DFT results

Pd3CuAl intermetallic (space group Cmcm, #63), (010)-oriented surface by the study of adsorption in BEEF-vdW (on RPBE's structures) -> BEEF-vdW ensemble uncertainty in the H adsorption energy 0.13 eV, BEEF-vdW ensemble uncertainty in the S adsorption energy 0.24 eV, Bayesian error estimate (BEEF-vdW) for the difference in hydrogen and sulfur adsorption energies 0.16 eV
V2Mn3Ga intermetallic (space group Cmmm, #65), (010)-oriented surface by the study of adsorption in BEEF-vdW (on RPBE's structures) -> BEEF-vdW ensemble uncertainty in the H adsorption energy 0.07 eV, BEEF-vdW ensemble uncertainty in the N adsorption energy 0.40 eV, Bayesian error estimate (BEEF-vdW) for the difference in hydrogen and nitrogen adsorption energies 0.36 eV
Nd2Ir (space group Pnma), (001) surface by the study of adsorption in BEEF-vdW (on RPBE's structures) -> BEEF-vdW ensemble uncertainty in the H adsorption energy 0.07 eV, σ(E_ads) of CO from the BEEF-vdW ensemble 0.20 eV, standard deviation of E_ads(H) − E_ads(CO) over the BEEF-vdW ensemble 0.14 eV
Sc2PtSi3 (space group Fmmm), (111) surface by the study of adsorption in BEEF-vdW (on RPBE's structures) -> BEEF-vdW ensemble uncertainty in the H adsorption energy 0.07 eV, σ(E_ads) of CH3 from the BEEF-vdW ensemble 0.16 eV, standard deviation of E_ads(H) − E_ads(CH3) over the BEEF-vdW ensemble 0.12 eV
strontium palladium germanide (Sr4Pd3Ge) (space group Amm2, #38), (001)-oriented surface, slab: large by the study of adsorption in BEEF-vdW (on RPBE's structures) -> BEEF-vdW ensemble uncertainty in the H adsorption energy 0.11 eV, σ(E_ads) of CO from the BEEF-vdW ensemble 0.10 eV, standard deviation of E_ads(H) − E_ads(CO) over the BEEF-vdW ensemble 0.14 eV